First-principles data

(101) surface of α-cristobalite SiO$_2$ with 4.9 Q³ silanols per nm², reaction Ge-O-H* + SiH(NMe2)3 → Ge-O-SiH(NMe2)2* + HNMe2 (next cycle's ligand exchange; following O-H* + GeCl4 → O-GeCl3* + HCl and then O-GeCl3* + H2O → O-GeCl2(OH)* + HCl and then O-GeCl2(OH)* + H2O → O-GeCl(OH)2* + HCl and then O-GeCl(OH)2* + H2O → O-Ge(OH)3* + HCl; the grafted Ge is bonded to one O of the surface), 1.63 nm² cell by r2SCAN+rVV10 → reaction-induced change in the cell's outward surface dipole, with any gaseous byproduct removed, relative to the surface before the step 0.31 e Å
Si0.5Ge0.5(100)-(2×1), with one Cl on each dimer atom, etch step H(g) → H (on the site's neighbour Si), with the surface's Ge-Si parted (the first reaction of H• near the Ge-Si back bond of (*Si)2(*SiCl)GeCl), near the site: one Si that starts bonded to Si at 2.34, Ge at 2.39, Ge at 2.40 and Ge at 2.40 Å, 1.22 nm² cell by r2SCAN+rVV10 (remark: one random arrangement of the alloy) → outward supercell dipole with surface-bound products minus that of the starting surface -0.05 e Å
H-Si(110) surface with each top Si atom singly terminated, etch step H2O2(g) → H2O (near the surface, with no covalent bond to it) + O (on the site's own Si and its neighbour Si), with the surface's Si-Si parted (the first reaction of H2O2 near the Si-Si back bond of (*Si)(*SiH)SiF2; once the site has reacted with 1 HF), 1.25 nm² cell by r2SCAN+rVV10 → Δμ$_z$ per cell (TS − initial surface, z pointing out of the surface) 0.05 e Å, charge q on the reacting Si at the TS geometry by Hirshfeld partitioning 0.29 e, outward supercell dipole with surface-bound products minus that of the starting surface -0.01 e Å
β-Si3N4(0001) with 6.0 NH2 and 6.0 NH per nm², reaction Ta-N-H* + AlCl3 → Ta-N-AlCl2* + HCl (next cycle's ligand exchange; following N-H* + TaCl5 → N-TaCl4* + HCl and then N-TaCl4* + NH3 → N-TaCl3(NH2)* + HCl and then N-TaCl3(NH2)* + NH3 → N-TaCl2(NH2)2* + HCl and then N-TaCl2(NH2)2* + NH3 → N-TaCl(NH2)3* + HCl and then N-TaCl(NH2)3* + NH3 → N-Ta(NH2)4* + HCl; the grafted Ta is bonded to one NH of the surface), 1.50 nm² cell by r2SCAN+rVV10 → reaction-induced change in the cell's outward surface dipole, with any gaseous byproduct removed, relative to the surface before the step -0.47 e Å